First-principles data

crystal, space group, system, method, remark, result
NH2-functionalized α-cristobalite SiO2(101) with 4.9 groups/nm², -, "reaction N-H* + Si2Cl6 → N-Si(SiCl3)Cl2* + HCl (first ligand exchange; SiCl3 = trichlorosilyl), 1.63 nm² supercell", ωB97M-V//r²SCAN+rVV10, "not checked against measurements; the surface is metastable, as it has a lower form", "adsorption energy before reaction (negative if bound) -0.97 eV; reaction energy (from the separated reactants to the separated products) -0.36 eV; reaction energy (from the separated reactants to the separated products, at the best site found) -0.43 eV; reaction energy (from the separated reactants to the adsorbed products, before desorption) -0.80 eV; desorption energy of the gaseous product 0.44 eV"
gas-phase reaction Nb(OEt)5 + HF → NbF(OEt)4 + EtOH, -, -, r²SCAN-D4//PBE0-D3(BJ), not checked against measurements, reaction enthalpy at 298 K -45.9 kJ/mol
"Si(111), with one H on each top Si atom", -, "C atom (in C3H9Si; bonded to 3 H and Si; one of 3 alike) of the adsorbed product of the step Si-H* + SiMe3(NMe2) → Si-SiMe3* + HNMe2, coverage 0.87 per nm²", PBEsol ΔSCF on r²SCAN+rVV10 geometries, not checked against measurements; the product may have lower forms, core-level C 1s binding-energy shift (relative to C bonded to 3 H and Si in gaseous SiMe3(NMe2)) -1.01 eV
cubic zirconium mononitride, "Fm-3m, #225", fully relaxed (111)[11-2] shear deformation, r²SCAN, -, strain energy (at 1.4% shear strain) 1.3 meV/atom; strain energy (at 3.5% shear strain) 8.0 meV/atom; strain energy (at 7% shear strain) 32.4 meV/atom; strain energy (at 10.5% shear strain) 72.6 meV/atom; strain energy (at 14% shear strain) 127.4 meV/atom; strain energy (at 17.5% shear strain) 194.6 meV/atom
"In-Ga-Zn oxide (amorphous, 2:1:3 metal atomic ratio)", -, "Ga atom (bonded to 5 O and 1 H; to 5 O without the defect; 1.97 Å from the defect) at interstitial H (charge -1; as H on metal; nearest metals Ga at 1.6 Å, Ga at 2.0 Å, Zn at 2.6 Å, Zn at 3.1 Å and In at 3.3 Å)", r²SCAN, "not checked against measurements; a learned potential made the glass; usually not the lowest form at this charge; without the cell's charged background, about 0.2 eV higher per unit of positive charge; with the core hole its sign may differ", initial-state Ga 1s binding-energy shift (relative to its element's mean in the defect-free film) -0.09 eV; initial-state Ga 1s binding-energy shift (relative to the same atom without the defect) -0.14 eV
"In-Ga-Zn oxide (amorphous, 4:1:1 metal atomic ratio)", -, "O atom (bonded to 3 In and 1 Ga; 2.94 Å from the defect) at an O vacancy holding two H (charge +2; as one H on metal and a hydroxyl; the missing O was bonded to 2 In, 1 Ga and 1 Zn; nearest metals In at 1.6 Å, Ga at 2.4 Å, In at 2.5 Å, Zn at 2.8 Å and In at 3.7 Å)", r²SCAN, such values missed their lab check; a learned potential made the glass, quadrupole coupling C_Q of ¹⁷O 3.61 MHz; field-gradient asymmetry η 0.50
4H-carborundum, "P63mc, #186", "H–vacancy defect pair (H_i–V_C), 4H polytype, charge state 0, point group Cs", HSE06 at r²SCAN's lattice, -, "bond length H-Si (the shortest at the defect, 96-site cell, one k-point) 1.593 Å"
a vacancy of O at the 180° domain wall on (010) in polar orthorhombic (Pca21) Hf0.5Zr0.5O2, -, "with the tetragonal pattern kept and the polar layers in register, cations ordered in planes that alternate along c, charge +2, defect at (0.25, 0.75, 0.25) of the non-polar parent's cell, 3-fold O site, one defect per 53 Å² of wall, wall moving with oxygen staying in its cation tetrahedron", r²SCAN on r²SCAN+rVV10 geometries, not checked against measurements, barrier for the same area of wall without the defect 0.158 eV
trigonal Al3Pt2, "P-3m1, #164", 0.2 at.% Pt-rich, r²SCAN + transition-state theory with r²SCAN vibrations, this method missed its lab check on diffusion in compounds; a lower path may exist, Arrhenius activation energy at 300 °C of the net-transport (not tracer) diffusivity of whole formula units (in the basal plane) 2.22 eV; log10 of the net-transport (not tracer) diffusivity of whole formula units in cm²/s at 100 °C (in the basal plane) -33.0; log10 of the net-transport (not tracer) diffusivity of whole formula units in cm²/s at 300 °C (in the basal plane) -23.2; log10 of the net-transport (not tracer) diffusivity of whole formula units in cm²/s at 400 °C (in the basal plane) -20.3; prefactor of the net-transport (not tracer) diffusivity of whole formula units (in the basal plane) 0.0002 cm²/s; activation volume of the net-transport (not tracer) diffusivity of whole formula units (in the basal plane) 0.89 atomic volumes
α-GeTe, R3m, Re on Ge's site, HSE, "spin-orbit coupling matters here, and is left out; less sure for a partly filled d or f shell; a charge may not be stable; this method missed its lab check", transition level above valence band (+2/+1) 0.17 eV; transition level below conduction band (+2/+1) 0.56 eV; transition level above valence band (+1/0) 0.34 eV; transition level below conduction band (+1/0) 0.39 eV; transition level above valence band (0/-1) 0.58 eV; transition level below conduction band (0/-1) 0.15 eV
amorphous InGaZnO4 of low density (4.75 g/cm³), -, "Zn atom (bonded to 4 O at 1.89 to 2.04 Å), defect-free, quenched sample 4", LAK on r²SCAN geometries, such values missed their lab check; a learned potential made the glass, quadrupole coupling C_Q of ⁶⁷Zn 23.7 MHz
SiO2 film on the Si(001) substrate, -, Si atom (bonded to 4 O at 1.61 to 1.64 Å; 2.0 Å into the amorphous SiO2 from the interface) in a stack, HSE, one small model of the interface, intrinsic-atomic-orbital (IAO) charge of Si (ground state) 1.83 e